AgInSTe [Cc] was studied in vdW-DF-C09, where its formation energy equals -0.31 eV per atom.
NbVAu8 [Cmmm] was studied in SCAN+rVV10, where its formation energy equals -0.16 eV per atom.
Within HSE06, ordered Sn0.1Ge0.3Si0.6 [Imm2] is found to have a formation energy of 0.05 eV per atom.
Within HSE06, Sn7Ge4Si [P3m1] is found to have a formation energy of 0.10 eV per atom.
CdBeZn2O4 [I-42m] was studied in MS0 (remark: doubtful: it includes the strain energy of another functional's geometry), where its formation energy equals -1.70 eV per atom.
Within RPA@r2SCAN, CaYNO [P4/mmm] is found to have a formation energy of -2.52 eV per atom.
Hf2Zr3N4 [P-3m1] was studied in OFR2, where its formation energy equals -1.80 eV per atom.
Within rSCAN, RbLiCdS2 [I-4m2] (remark: doubtful: it includes the strain energy of another functional's geometry) is found to have a formation energy of -1.23 eV per atom.
NiNb2O6 [C2/m] was studied in HSE06, where its formation energy equals -2.43 eV per atom.
AlPOTeSe2 [P1] was studied in LDA (remark: doubtful: it includes the strain energy of another functional's geometry), where its formation energy equals -0.79 eV per atom.
HfTi2Au9 [P-3m1] was studied in optB88-vdW (remark: doubtful: it includes the strain energy of another functional's geometry), where its formation energy equals -0.14 eV per atom.
Within PET-MAD-S 1.6 (machine-learned potential), RbBrF6 [R-3m] is found to have a formation energy of -1.62 eV per atom.
Within r2SCAN+D3(BJ), ordered Ca3Mg0.5Cd1.5Ga [I4mm] is found to have a formation energy of -0.37 eV per atom.
Within mBEEF, TaVMoRu [P4mm] is found to have a formation energy of -0.33 eV per atom.
Zr3N2 [R-3m] was studied in SOGGA, where its formation energy equals -1.61 eV per atom.
Within HSE06, Ir2CuAl4 [R-3m] is found to have a formation energy of -0.82 eV per atom.